First-principles data

At the r2SCAN level, Al₉Au₄Y₁₁ (space group No. 65) shows an atomic volume of 23.1 A^3/atom.